DFT results

* Al4Ni3Co (R-3m), +3% biaxial strain in the (0001) plane: DFT-PBEsol strain normal to the (0001) plane -1.316 %
* Li2AgHF2 (P-3m1), -0.75% biaxial strain in the (0001) plane: DFT-PBEsol strain normal to the (0001) plane 0.374 %
* NbVC2 (P-6m2), -3% biaxial strain in the (0001) plane: DFT-PBEsol strain normal to the (0001) plane 3.012 %
* W3MoS4Te4 (P3m1), -2% biaxial strain in the (0001) plane: rev-vdW-DF2 strain normal to the (0001) plane 0.932 %